crystal & symmetry & functional & result \\
\hline
LaO(O2) & Cmcm & hybrid DFT (HSE06) & maximum absolute local magnetic moment on O (atomic-sphere integration) 0.34 μB \\
PtFeSr2O6 & C2/m & hybrid DFT (HSE06) & maximum absolute local magnetic moment on Fe (atomic-sphere integration) 4.09 μB; maximum absolute local magnetic moment on Pt (atomic-sphere integration) 0.41 μB; maximum absolute local magnetic moment on O (atomic-sphere integration) 0.18 μB \\
CeK3F8 & Pm-3m & hybrid DFT (HSE06) & maximum absolute local magnetic moment on F (atomic-sphere integration) 0.14 μB \\
InAgKBr6 & P312 & hybrid DFT (HSE06) & maximum absolute local magnetic moment on Ag (atomic-sphere integration) 0.31 μB; maximum absolute local magnetic moment on Br (atomic-sphere integration) 0.19 μB \\
Fe2MnRbCl8 & C2/m & hybrid DFT (HSE06) & maximum absolute local magnetic moment on Mn (atomic-sphere integration) 4.54 μB; maximum absolute local magnetic moment on Fe (atomic-sphere integration) 4.04 μB; maximum absolute local magnetic moment on Cl (atomic-sphere integration) 0.18 μB \\
HgNa2KF6 & R3 & hybrid DFT (HSE06) & maximum absolute local magnetic moment on Hg (atomic-sphere integration) 0.32 μB; maximum absolute local magnetic moment on F (atomic-sphere integration) 0.14 μB \\
Hg3LiRb2F12 & R-3 & hybrid DFT (HSE06) & maximum absolute local magnetic moment on Hg (atomic-sphere integration) 0.35 μB; maximum absolute local magnetic moment on F (atomic-sphere integration) 0.18 μB \\
Ca3SbO6 & R-3 & hybrid DFT (HSE06) & maximum absolute local magnetic moment on O (atomic-sphere integration) 0.22 μB \\